Crystal & Space group & Functional & Remark & Magnetization M [μB per atom] \\
\hline
ZrFe5Ge & Cmcm & DFT (r2SCAN) & - & 1.25 \\
KBiTc2O6 & Pmn2_1, No. 31 & r²SCAN+rVV10 & - & 0.00 \\
Hg3Cd4Te6I2 & Cm & r²SCAN+rVV10 & - & 0.00 \\
BiPtTiO6 & P212121 & r²SCAN+rVV10 & - & 0.00 \\
InW2N5 & P3, No. 143 & DFT (r2SCAN) & - & 0.00 \\
K2Na3B3 & P-1, No. 2 & DFT (r2SCAN) & - & 0.00 \\
LaTa2NbN6 & Cm, No. 8 & DFT (r2SCAN) & - & 0.00 \\
Mg3VN2Se2 & P2_1/c, No. 14 & r²SCAN+rVV10 & the magnetic order is undecided & 0.12 \\
LaSc3O6 & P2_1/c, No. 14 & DFT (r2SCAN) & - & 0.00 \\
Ag2TaXeF11 & P1 & r²SCAN+rVV10 & - & 0.00 \\
MnWSiS6 & P-1, No. 2 & r²SCAN+rVV10 & the magnetic order is undecided & 0.00 \\
FeCoAl4 & C2/m, No. 12 & DFT (r2SCAN) & - & 0.17 \\
Ba2Ir2S5 & P1, No. 1 & DFT (r2SCAN) & - & 0.00 \\
MgFeCu2 & I-4m2, No. 119 & DFT (r2SCAN) & - & 0.00 \\
SrCuZnF7 & P4_2/mmc, No. 131 & DFT (r2SCAN) & - & 0.00 \\
Zn2VN3 & Cmc2_1, No. 36 & DFT (r2SCAN) & - & 0.00 \\
La2WO5 & Pmmm & DFT (r2SCAN) & - & 0.00 \\
AuZn2Bi & P4/nmm, No. 129 & r²SCAN+rVV10 & - & 0.00 \\
Ta9W3Fe14 & R3m & DFT (r2SCAN) & - & 0.01 \\
Ag2ScCl7 & P-1 & r²SCAN+rVV10 & - & 0.00 \\
RuRhInSb4 & P21/c & DFT (r2SCAN) & - & 0.00 \\
Mg5CBi2 & P-3m1, No. 164 & r²SCAN+rVV10 & - & 0.00 \\
Ru3H & P-3m1, No. 164 & DFT (r2SCAN) & - & 0.00 \\
TeO2F & Imm2, No. 44 & DFT (r2SCAN) & - & 0.00 \\
ScNi2Ge2 & I4/mmm, No. 139 & DFT (r2SCAN) & - & 0.00 \\
Ag3Ga2P3 & P6_3, No. 173 & r²SCAN+rVV10 & - & 0.00 \\
FeTiN & P4/nmm, No. 129 & DFT (r2SCAN) & - & 0.00 \\
Ba2PtSiO6 & P2_1, No. 4 & DFT (r2SCAN) & - & 0.00 \\
VNi2Bi & P6_3/mmc, No. 194 & DFT (r2SCAN) & - & 0.00 \\
BaLaO2 & P-3m1, No. 164 & DFT (r2SCAN) & - & 0.00 \\
Mn7Ge2Sb16 & R-3 & DFT (r2SCAN) & - & 0.92 \\
MoNi2Si2 & Ibam & DFT (r2SCAN) & - & 0.00 \\